DFT results

With r²SCAN, we obtain for GdLa7O12 in I2_12_12_1 (T = 600 K) a cutoff frequency for 50% of the phonon heat transport in 100 nm grains of 51 1/cm and a cutoff frequency for 90% of the phonon heat transport in 100 nm grains of 117 1/cm.
Calculations on BiLaSe3 in P2_1/m (T = 300 K) with r2SCAN+rVV10 yield a cutoff frequency for 50% of the phonon heat transport in 100 nm grains of 42 1/cm and a cutoff frequency for 90% of the phonon heat transport in 100 nm grains of 124 1/cm.
With r²SCAN, we obtain for Bi2SmO4Cl in P4/mmm (T = 600 K) a cutoff frequency for 50% of the phonon heat transport in 100 nm grains of 68 1/cm and a cutoff frequency for 90% of the phonon heat transport in 100 nm grains of 337 1/cm.
Calculations on W2VAlO8 in P2/c (T = 300 K) with r2SCAN+U yield a cutoff frequency for 50% of the phonon heat transport in 100 nm grains of 90 1/cm and a cutoff frequency for 90% of the phonon heat transport in 100 nm grains of 280 1/cm.
Calculations on Ti3O3N2 in Cm (T = 300 K) with r²SCAN yield a cutoff frequency for 50% of the phonon heat transport in 100 nm grains of 106 1/cm and a cutoff frequency for 90% of the phonon heat transport in 100 nm grains of 290 1/cm.
With r2SCAN+U, we obtain for NiCu2O4 in C2/c (T = 600 K) a cutoff frequency for 50% of the phonon heat transport in 100 nm grains of 83 1/cm and a cutoff frequency for 90% of the phonon heat transport in 100 nm grains of 325 1/cm.
With r²SCAN, we obtain for K2BeC4O8 in Pnma (T = 300 K) a cutoff frequency for 50% of the phonon heat transport in 100 nm grains of 48 1/cm and a cutoff frequency for 90% of the phonon heat transport in 100 nm grains of 97 1/cm.
Calculations on Sr2NI in R-3m (at 300 K) with r2SCAN+rVV10 yield a cutoff frequency for 50% of the phonon heat transport in 100 nm grains of 69 1/cm and a cutoff frequency for 90% of the phonon heat transport in 100 nm grains of 134 1/cm.
With r²SCAN, we obtain for B8O in Cm (T = 600 K) a cutoff frequency for 50% of the phonon heat transport in 100 nm grains of 224 1/cm and a cutoff frequency for 90% of the phonon heat transport in 100 nm grains of 461 1/cm.
With r2SCAN+U, we obtain for ordered In0.5Al0.5CrO3 in R3 (T = 300 K) a cutoff frequency for 50% of the phonon heat transport in 100 nm grains of 107 1/cm and a cutoff frequency for 90% of the phonon heat transport in 100 nm grains of 302 1/cm.
Calculations on Ga2S3 in Cm (T = 600 K) with r2SCAN+rVV10 yield a cutoff frequency for 50% of the phonon heat transport in 100 nm grains of 61 1/cm and a cutoff frequency for 90% of the phonon heat transport in 100 nm grains of 128 1/cm.
With r2SCAN+rVV10, we obtain for MnPS3 in R-3 (T = 300 K) a cutoff frequency for 50% of the phonon heat transport in 100 nm grains of 61 1/cm and a cutoff frequency for 90% of the phonon heat transport in 100 nm grains of 122 1/cm.
With r²SCAN, we obtain for SrTlF5 in C2/c (T = 300 K) a cutoff frequency for 50% of the phonon heat transport in 100 nm grains of 59 1/cm and a cutoff frequency for 90% of the phonon heat transport in 100 nm grains of 266 1/cm.
With r2SCAN+U, we obtain for SnFe2MgO6 in R3 (T = 300 K) a cutoff frequency for 50% of the phonon heat transport in 100 nm grains of 96 1/cm and a cutoff frequency for 90% of the phonon heat transport in 100 nm grains of 238 1/cm.
Calculations on orthorhombic-I ZrO2 in Pbca (T = 600 K) with r²SCAN yield a cutoff frequency for 50% of the phonon heat transport in 100 nm grains of 111 1/cm and a cutoff frequency for 90% of the phonon heat transport in 100 nm grains of 416 1/cm.
Calculations on SnZnCu2Te2Se2 in C2 (T = 300 K) with r2SCAN+rVV10 yield a cutoff frequency for 50% of the phonon heat transport in 100 nm grains of 45 1/cm and a cutoff frequency for 90% of the phonon heat transport in 100 nm grains of 92 1/cm.
Calculations on MoMg3O6 in R-3 (T = 300 K) with r²SCAN yield a cutoff frequency for 50% of the phonon heat transport in 100 nm grains of 83 1/cm and a cutoff frequency for 90% of the phonon heat transport in 100 nm grains of 305 1/cm.
With r²SCAN, we obtain for Bi2Ni4Zr3Sb2 in I-42m (T = 600 K) a cutoff frequency for 50% of the phonon heat transport in 100 nm grains of 56 1/cm and a cutoff frequency for 90% of the phonon heat transport in 100 nm grains of 138 1/cm.
Calculations on AgY3SiS7 in P6_3 (T = 600 K) with r²SCAN yield a cutoff frequency for 50% of the phonon heat transport in 100 nm grains of 51 1/cm and a cutoff frequency for 90% of the phonon heat transport in 100 nm grains of 115 1/cm.
With r²SCAN, we obtain for loellingite FeAs2 (T = 600 K) a cutoff frequency for 50% of the phonon heat transport in 100 nm grains of 151 1/cm and a cutoff frequency for 90% of the phonon heat transport in 100 nm grains of 236 1/cm.
Calculations on double perovskite CuSr2TeO6 (T = 300 K) with r²SCAN yield a cutoff frequency for 50% of the phonon heat transport in 100 nm grains of 77 1/cm and a cutoff frequency for 90% of the phonon heat transport in 100 nm grains of 228 1/cm.
With r²SCAN, we obtain for marcasite FeS2 (T = 600 K) a cutoff frequency for 50% of the phonon heat transport in 100 nm grains of 202 1/cm and a cutoff frequency for 90% of the phonon heat transport in 100 nm grains of 308 1/cm.
Calculations on SmOBr in P4/nmm (T = 300 K) with r2SCAN+rVV10 yield a cutoff frequency for 50% of the phonon heat transport in 100 nm grains of 78 1/cm and a cutoff frequency for 90% of the phonon heat transport in 100 nm grains of 419 1/cm.
With r2SCAN+U, we obtain for CoSO4 in Pnma (T = 300 K) a cutoff frequency for 50% of the phonon heat transport in 100 nm grains of 82 1/cm and a cutoff frequency for 90% of the phonon heat transport in 100 nm grains of 222 1/cm.
With r2SCAN+rVV10, we obtain for SnBSe3 in P1 (at 600 K) a cutoff frequency for 50% of the phonon heat transport in 100 nm grains of 28 1/cm and a cutoff frequency for 90% of the phonon heat transport in 100 nm grains of 154 1/cm.
With r²SCAN, we obtain for AlScSr2O5 in Ima2 (T = 300 K) a cutoff frequency for 50% of the phonon heat transport in 100 nm grains of 106 1/cm and a cutoff frequency for 90% of the phonon heat transport in 100 nm grains of 426 1/cm.
With r2SCAN+rVV10, we obtain for Rb2CuTaS4 in Fddd (at 300 K) a cutoff frequency for 50% of the phonon heat transport in 100 nm grains of 38 1/cm and a cutoff frequency for 90% of the phonon heat transport in 100 nm grains of 102 1/cm.
Calculations on In4CdP4S in R3m (T = 600 K) with r2SCAN+rVV10 yield a cutoff frequency for 50% of the phonon heat transport in 100 nm grains of 63 1/cm and a cutoff frequency for 90% of the phonon heat transport in 100 nm grains of 118 1/cm.
Calculations on NaAlP2S6 in Fdd2 (at 300 K) with r²SCAN yield a cutoff frequency for 50% of the phonon heat transport in 100 nm grains of 48 1/cm and a cutoff frequency for 90% of the phonon heat transport in 100 nm grains of 112 1/cm.
Calculations on CaNi3P4O14 in P2_1/c (T = 300 K) with r2SCAN+U yield a cutoff frequency for 50% of the phonon heat transport in 100 nm grains of 81 1/cm and a cutoff frequency for 90% of the phonon heat transport in 100 nm grains of 200 1/cm.
Calculations on Li3As in P63/mmc (at 300 K) with r²SCAN yield a cutoff frequency for 50% of the phonon heat transport in 100 nm grains of 81 1/cm and a cutoff frequency for 90% of the phonon heat transport in 100 nm grains of 178 1/cm.
With r2SCAN+U, we obtain for CaFe2P4O14 in P-1 (T = 300 K) a cutoff frequency for 50% of the phonon heat transport in 100 nm grains of 89 1/cm and a cutoff frequency for 90% of the phonon heat transport in 100 nm grains of 294 1/cm.